bare Ru(0001) as against amorphous SiO2 with 4.1 × 10¹⁴ OH/cm², initial uptake of (ethylcyclopentadienyl)(pyrrolyl)ruthenium after the inhibitor acetylacetone (enol) (100 Pa; a layer with a one-molecule gap in each cell wherever it stays), partial pressure of the precursor: 10 Pa
functional: transition-state theory on rev-vdW-DF2//r2SCAN+rVV10 (no better than guessing on published processes)
remark: this method missed its lab check on sticking probabilities; first steps on ideal surfaces, not a film's selectivity; one patch of a glass that a learned potential made; the limits are for a further step that takes 1 s or no time; the slab has a lower form; this approach missed its lab check on selectivity; uptake on Ru(0001) is rough; uptake on SiO2 is rough
lower limit of log_10[R_uptake(Ru(0001))/R_uptake(SiO2)] at 150 °C: -2.6
lower limit of log_10[R_uptake(Ru(0001))/R_uptake(SiO2)] at 250 °C: 0.2
lower limit of log_10[R_uptake(Ru(0001))/R_uptake(SiO2)] at 350 °C: -2.5
log10(uptake rate on Ru(0001) / uptake rate on SiO2) at 150 °C, upper limit: 6.9
log10(uptake rate on Ru(0001) / uptake rate on SiO2) at 250 °C, upper limit: 5.6
log10(uptake rate on Ru(0001) / uptake rate on SiO2) at 350 °C, upper limit: 4.8